Computed values

| Formula | Symmetry | Functional | ΔH_f [eV atom⁻¹] | experiment |
|---|---|---|---|---|
| rhombohedral BiAgO3 | R-3, No. 148 | PBE | -0.6 | - |
| KHfAsTe | R3m | PBE | -0.9 | - |
| monoclinic VNbS4Cl4 | C2, No. 5 | r2SCAN+rVV10 | -1.2 | - |
| 2H-AuAlO2 | P63/mmc | PBE | -1.9 | - |
| hexagonal AlTi6Si | P-6m2, No. 187 | r2SCAN | -0.4 | - |
| hexagonal Nb2NS2 | P6_3/mmc, No. 194 | r2SCAN+rVV10 | -1.2 | - |
| orthorhombic LuPbLiO4 | Imma, No. 74 | r2SCAN | -2.2 | - |
| CrF4 | I41md | r2SCAN | -2.7 | CrF4 (phase not stated): formation enthalpy -286.5 kcal/mol (298 K) |
| tetragonal Ga8CoHf2 | P4/mmm, No. 123 | r2SCAN | -0.4 | - |
| trigonal TlLi5O3 | P3m1, No. 156 | r2SCANh | -1.7 | - |
| tetragonal MoCrMnO6 | P4_2nm, No. 102 | r2SCAN | -2.2 | - |
| TlGaSnSe4 | I222 | r2SCAN | -0.6 | - |
| H3PO2Cl | P1 | r2SCAN+D4 | -1.0 | - |
| TiFeH6 | P63mc | PBE | -0.1 | - |
| Re2Rh2Ir | R3m | r2SCAN | -0.1 | - |
| tetragonal Fe2HgS4 | P-42m, No. 111 | r2SCAN | -0.4 | - |
| tetragonal AgGdLi8 | P4/mmm, No. 123 | r2SCAN | 0.0 | - |
| Zr2InN | P63/mmc | PBE | -1.1 | - |
| EuNi4B | P6/mmm | r2SCAN | -0.3 | - |
| hexagonal Ni3Ta | P6_3/mmc, No. 194 | r2SCAN | -0.3 | - |
| tetragonal Pt3NdB | P4mm, No. 99 | PBE | -0.9 | - |
| MnCu3 | P63/mmc | r2SCAN | 0.0 | - |
| monoclinic Cu5LuS4 | C2/c, No. 15 | r2SCAN | -0.7 | - |
| β-GaS | P63/mmc | PBE | -0.7 | formation enthalpy -50 kcal/mol, or -1.08 eV/atom (298 K) |